Task: estimate the r2SCAN result for germanium interstitial in amorphous Ta4N5 (relaxed from the largest voids, site-averaged) (remark: this method missed its lab check; a learned potential made the glass; other atoms move most in some hops; an estimate, as the glass settled further at some sites; some hops end in hardly any well; single hops understate the barrier to diffusion).
Answer: dissolution energy at the saddle point of the lowest-barrier hop, relative to bulk Ge 3.42 eV

Task: estimate the PBEsol at r2SCAN's lattice result for B on Ga's site next to a vacancy of Ga in wurtzite GaN (space group P63mc) (charge 0, C1 symmetry) (remark: the ground state's spin is unsure).
Answer: mean B–N distance (defect B to 3 N neighbours) 1.629 Å

Task: estimate the rev-vdW-DF2 with HSE06 band edges result for Be on Ti's site in tetragonal BaTiO3 (space group P4mm) (with the pure elements as reservoirs) (remark: the perfect host is probably unstable at 0 K; not checked against measurements).
Answer: E_form (EF at midgap) 5.01 eV and favoured charge state with the Fermi energy at the middle of the band gap -2 e

Q: What does r2SCAN+rVV10//rev-vdW-DF2 give for SiH3Cl* scission to SiH2Cl* + H* on Si-terminated PtSi (011) (axis convention b < a < c) precovered by 6.3 Cl nm⁻² (1.58 nm² surface supercell) (remark: not checked against measurements; the surface itself rearranges)?
A: The ΔrE for separately adsorbed species is -0.09 eV.

Task: estimate the HSE06 result for C replacing O in hexagonal La2O3 (M_tot = 1 μ_B at q = +3, M_tot = 2 μ_B at q = +2, metastable state at q = +3) (remark: one charge is never the lowest (negative U); such values missed their lab check).
Answer: Franck–Condon shift dFC in charge state +3, from the geometry of charge state +2 1.19 eV, SHR in charge state +3, from the geometry of charge state +2 37, effective phonon energy ħΩ in charge state +3, along the +3/+2 configuration coordinate 28 meV, Franck–Condon shift dFC in charge state +2, from the geometry of charge state +3 1.17 eV, SHR in charge state +2, from the geometry of charge state +3 39 and effective phonon energy ħΩ in charge state +2, along the +3/+2 configuration coordinate 26 meV

Q: What does PBEsol give for the band of the bend of OH bonded to two Zn (mixed with the bend of OH bonded to Ga; the higher in wavenumber of 2 such; one mode per cell) at the reacting site after the step O-H* + O-ZnEt* → (O)2Zn* + C2H6 (earlier: ZnEt2 binds at O-H and loses Et as C2H6) on amorphous InGaZnO4 slab bearing 6.9 OH per square nanometer of surface (1.2 nm² supercell) (remark: not checked against measurements; one small patch, and a learned potential made the glass; the product may have lower forms; rough, from few k-points)?
A: The in-plane infrared intensity Ix + Iy per cell is 160 km/mol.

Task: estimate the r2SCAN+rVV10 result for an O atom (in C2H7O3Sn; bonded to H and Sn) of the adsorbed product of the step O-Sn(OMe)3* + H2O → O-Sn(OH)(OMe)2* + MeOH (earlier: Sn(OMe)4 monomer binds at O-H and loses OMe as MeOH) on hydroxyl-terminated wurtzite ZnO(0001) with bridging OH at a surface density of 5.6 nm⁻² (coverage 0.92 × 10¹⁴ cm⁻²) (remark: the slab has an unscreened polarization field; the product may have lower forms).
Answer: r(O-H) 0.96 Å, r(O-Sn) 1.97 Å and z − z(top heavy atom of the adsorbate-free surface) 3.3 Å

Task: estimate the r2SCAN result for Co at the Ir/α-Al2O3 coincidence phase boundary, (111) plane of Ir against the Al-terminated (0001) plane of α-Al2O3 (preferred interstitial site, one solute in every 0.77 nm², 3:1 surface cells coincident, 30° twist, Al2O3 lattice strained by -1.1% and -1.1%) (remark: not checked against measurements; an idealized interface, with no sites tried inside the Al2O3; the cell's two interfaces act on each other across the thin layer).
Answer: solute binding energy relative to a substitutional site in bulk Ir, negative if bound 0.52 eV

Task: estimate the r2SCAN+rVV10 result for the etch step CF4(g) → CF3 (on 1 O) + F (on 1 Ge) (CF4 breaking its C-F bond) on bare rutile GeO2(110) (1.07 nm² cell) (remark: sensitive to the slab's thickness).
Answer: zero-point vibrational energy (ZPVE) correction to the barrier height from the adsorbed state -0.01 eV, ZPE correction to the transition-state energy relative to the separated reactants 0.01 eV, zero-point contribution to the adsorption energy of the reactant 0.02 eV and zero-point vibrational energy (ZPVE) contribution to the reaction energy from isolated reactants to product 0.03 eV

Q: What does HSE06 give for Ge replacing Al in α-Al2O3 (space group R-3c) (total spin moment of 0 μB in the -1 charge state and 1 μB in the -2 charge state) (remark: one charge is never the lowest (negative U); from an extrapolated curve; such barriers missed their lab check, and real ones can be far lower)?
A: The electron capture barrier from Marcus theory (initial charge state -1) is 0.30 eV.

Task: estimate the binary-encounter-Bethe (BEB) theory on Hartree-Fock orbitals with an ωB97M-V threshold result for gaseous Si(OH)4 (name: tetrahydroxysilane) (remark: this method missed its lab check; its ionization threshold is unsure).
Answer: maximum total electron ionization cross section σ_max 9.26 Å²

Task: estimate the HSE06 result for a C dangling bond (backed by three Si, a C adatom over a second-layer C) with added Cl near the interface of SiO2 on the polar faces of 4H-SiC (0.4 Å into a-SiO2 from interface 1, SiO2/4H-SiC(0001) (Si face)) (remark: one site in one model; the site was built around H, so may be tight; a lower structure may be missing; the passivant also bonds to other atoms; the defect moves or rebonds away from this site; not checked against measurements).
Answer: energy released on capture of an isolated chlorine atom from vacuum (EF − EV = 0 in 4H-SiC) 2.28 eV

Q: What does LAK on r2SCAN geometries give for an O atom (bonded to 3 In and 1 Zn; 2.92 Å from the defect) at interstitial H (charge +1; as a hydroxyl; nearest metals In at 2.4 Å, In at 2.6 Å, Ga at 3.0 Å, In at 3.1 Å and In at 3.3 Å) in amorphous In-Ga-Zn oxide (In:Ga:Zn = 3:2:1) (remark: such values missed their lab check; a learned potential made the glass)?
A: The ¹⁷O NMR quadrupolar coupling parameter C_Q is 1.60 MHz.

Q: What does r2SCAN give for an O atom (bonded to 1 In and 3 Zn; 3.15 Å from the defect) at an O vacancy (charge 0; the missing O was bonded to 5 Zn; nearest metals Zn at 1.7 Å, Zn at 1.8 Å, Zn at 2.0 Å, Zn at 2.1 Å and Zn at 2.5 Å) in amorphous ternary oxide containing indium and zinc in a mole ratio of 1 to 2 (remark: not checked against measurements; a learned potential made the glass; it may ionize in a larger cell; with the core hole its sign may differ)?
A: The O 1s XPS binding energy shift (initial-state approximation) referenced to the mean of all O sites in the defect-free film is 0.26 eV and the defect-induced initial-state shift in the O 1s binding energy of the same atom is -0.03 eV.

Task: estimate the r2SCAN+rVV10//rev-vdW-DF2 result for the reaction Al(N(CH3)2)3* + Ni(tmeda)Cl2* → Al(N(CH3)2)3Cl* + Ni(tmeda)Cl* on Al-terminated NiAl(100) (tmeda: tetramethylethylenediamine) (remark: the same calculation in rev-vdW-DF2 missed its lab check; a much lower path may exist).
Answer: transition-state energy relative to the separately adsorbed reactants 2.50 eV

Q: What does LAK with a full core hole on r2SCAN geometries give for an O atom (neighbours Ga at 1.87 Å (which has 4 O), Ga at 1.88 Å (4 O), Zn at 1.93 Å (4 O); 2.53 Å from the defect) at an O vacancy (charge 0; the missing O was bonded to 2 Ga and 1 Zn; nearest metals Ga at 1.6 Å, Ga at 1.6 Å, Zn at 2.3 Å, Ga at 2.9 Å and Ga at 3.2 Å) in amorphous ternary oxide containing gallium and zinc in a mole ratio of 5 to 1 (remark: such values missed their lab check; a learned potential made the glass)?
A: The shift in the O K-edge absorption threshold with respect to the same atom without the defect is 0.11 eV and the shift in the center of gravity of the O K-edge absorption relative to the same atom without the defect is -0.09 eV.

Task: estimate the DD-PBE0 on HSE06 geometries result for Cl on C's site next to Ti on Si's site in 4H-SiC (space group P63mc) (4H polytype, charge +2, spin 1/2, on the quasi-cubic site of C and the quasi-cubic site of Si, about Cs symmetry, nucleus: Ti with 4 C at 1.96 to 2.34 Å, 1 Cl at 2.42 Å and 1 Si at 2.62 Å, part of the defect and with the most spin).
Answer: ∫(ρ↑ − ρ↓) dV over the atom's Voronoi cell 0.702 electrons

Task: estimate the HSE06 result for gadolinium–silicon co-doped tetragonal Hf0.5Zr0.5O2 (P42/nmc), on 12.5% and 6.25% of cation sites respectively, with 3.12% of O sites vacant as compensation (σ = 0, single SQS configuration, Hf13Zr13Gd4Si2O62) (remark: not checked against measurements; the tetragonal cell is distorted, and is tetragonal only on average; 4f levels left out).
Answer: calculated band gap (counting any defect levels) 5.63 eV

Q: What does HSE06 give for the O–Hf complex (O(i)–Hf(In)) in bixbyite In2O3 (space group Ia-3) (lowest-energy structure taken separately for each charge) (remark: the pair may not be bound; the supercell may bias an open shell's anisotropy; not checked against measurements)?
A: The lower bound over defect orientations of the formation energy change per unit tensile biaxial strain in the (001) plane, charge +2, Fermi level at VBM is -127 meV/%, the largest (most positive) strain derivative of the formation energy among defect orientations, (001) biaxial tension, charge state +2, Fermi level at the valence band maximum is -75 meV/%, the lowest slope of formation energy vs. tensile strain among defect orientations, uniaxial stress along [110], charge +2, Fermi level at the valence band maximum is -70 meV/% and the maximum strain derivative of the defect formation energy over orientations, uniaxial tension along [110], charge state +2, Fermi level at the VBM is -15 meV/%.

Task: estimate the rev-vdW-DF2 result for the reaction IrO(Cp)* → Ir(Cp)* + O* on Ir(100) (remark: this method missed its lab check; an adsorbate's ring lies on the surface, and has nearly left its metal).
Answer: activation energy from the adsorbed reactant 0.60 eV

Q: What does r2SCAN give for Ru (space group Fm-3m) (in shear on (001) along [100], other stresses relaxed) (remark: past the first instability in r2SCAN)?
A: The separation of the neighboring ruthenium atoms pulled apart most when sheared to 22.8% strain is 3.090 Å, the separation of the neighboring ruthenium atoms pulled apart most when sheared to 23.6% strain is 3.112 Å and the separation of the neighboring ruthenium atoms pulled apart most when sheared to 24.5% strain is 3.135 Å.

Task: estimate the ωB97X-D3(BJ) result for the transition state of the gas-phase ligand exchange Mo(CH2CHCH2)4 + Al(CH3)3 → Mo(CH2CHCH2)3(CH3) + Al(CH2CHCH2)(CH3)2 (singlet path).
Answer: magnitude of the imaginary wavenumber 436 cm-1 and Hirshfeld charge of the first reactant fragment 0.15 e

Task: estimate the r2SCAN+rVV10 on rev-vdW-DF2 geometries result for an ordered monolayer of the alcohol C10H5F17O (R-OH → RO* + H*, R = 1H,1H,2H,2H-perfluorodecyl, H* on a surface anion) on bare (-111) surface of the monoclinic polymorph of ZrO2 (remark: not checked against measurements; a small difference, which magnifies errors; at one density or more, protons moved, so the layer isn't quite the equation's product).
Answer: reaction energy per additional molecule as coverage goes from 2.25 to 3.38 nm⁻² (negative if favourable) -1.8 eV

Q: What does r2SCAN give for an In atom (bonded to 5 O; 3.85 Å from the defect) at an O vacancy holding one H (charge -1; as H on metal; the missing O was bonded to 2 In, 1 Ga and 1 Zn; nearest metals Zn at 2.0 Å, Ga at 2.1 Å, In at 2.3 Å, In at 2.5 Å and In at 3.2 Å) in a-In–Ga–Zn–O with cation ratio In:Ga:Zn = 3:1:1 (remark: not checked against measurements; a learned potential made the glass; it may ionize in a larger cell; metals trap two of the electrons, and in HSE06 such forms are almost never as stable as charge +1; without the cell's charged background, about 0.2 eV higher per unit of positive charge; with the core hole its sign may differ)?
A: The In 1s XPS binding energy shift (initial-state approximation) referenced to the mean of all In sites in the defect-free film is -0.02 eV and the defect-induced initial-state shift in the In 1s binding energy of the same atom is -0.23 eV.